Q: What does HISS+SOC give for AlAgPdHf in F-43m?
A: The calculated VBM–CBM gap is 0.00 eV.

Q: What does HSE06 give for ordered Ba0.5Sr0.5ScSe3 in #8?
A: The calculated VBM–CBM gap is 2.48 eV.

Q: What does DD-PBE0+SOC give for LaRb<sub>2</sub>CsI<sub>6</sub> in R3?
A: The calculated VBM–CBM gap is 6.03 eV.

Q: What does HSE06 give for VMoIrCu in Pmmm?
A: The calculated VBM–CBM gap is 0.00 eV.

Q: What does r2SCAN+D3(BJ) give for TiHf<sub>2</sub>Se<sub>4</sub>Te<sub>2</sub> in C2/m?
A: The calculated VBM–CBM gap is 0.00 eV.

Task: estimate the r2SCAN result for AgFrF<sub>5</sub> in C2/m.
Answer: calculated VBM–CBM gap 0.00 eV

Q: What does B1WC give for NbAlO<sub>4</sub> in F-43m?
A: The calculated VBM–CBM gap is 6.58 eV.

Task: estimate the TM result for Nb2AlTiO8 in C222, #21.
Answer: calculated VBM–CBM gap 0.00 eV